Calculated properties

formula & symmetry & theory & result \\
\hline
Gd2Mn2C3 & C2/m & r²SCAN+DMFT at 600 K with a fixed double counting & relative change in ρ at one-tenth of the assumed scattering rate 78 % \\
RhMnAs & P$\bar{6}$2m & r²SCAN+DMFT at 600 K with a fixed double counting & relative change in ρ at one-tenth of the assumed scattering rate 5 %; DMFT power factor in the paramagnetic state at 600 K 0.3 μW/(cm K²); paramagnetic DMFT electronic thermal conductivity at 600 K 7.4 W m⁻¹ K⁻¹ \\
CoFeB$_2$ & P2$_1$/m & r²SCAN+DMFT at 600 K with a fixed double counting & relative change in ρ at one-tenth of the assumed scattering rate 49 % \\
FeTaB$_3$ & Cmcm & r²SCAN+DMFT at 600 K with a fixed double counting & relative change in ρ at one-tenth of the assumed scattering rate 62 % \\